Simulation summary

- melt-quenched amorphous ZnO-MgO-HfO2-In2O3 (molar ratio 47.2:28.7:21.5:2.6): r²SCAN+rVV10 (remark: a learned potential made the glass; this method failed its lab check; its conductivities tend to be low) Allen-Feldman thermal conductivity at 600 K 0.903 W/mK
- melt-quenched amorphous Se67As18Ge15: r²SCAN+rVV10 (remark: a learned potential made the glass) dielectric constant (electronic part) 6.91, static dielectric constant 9.15
- a-Fe58Co28Zr14: r2SCAN meta-GGA (remark: a learned potential made the glass; some cells are partly ordered) material density 7.80 g/cm^3
- a-Fe75B17Ta8: r2SCAN meta-GGA (remark: a learned potential made the glass) material density 8.594 g/cm^3, average CN 12.21, average bond length d_avg 2.518 Å, ΔE_f 0.043 eV per atom